Task: estimate the DFT (PBE) result for a 2D sheet of Bi2Se3.
Answer: ionization potential 6.00 eV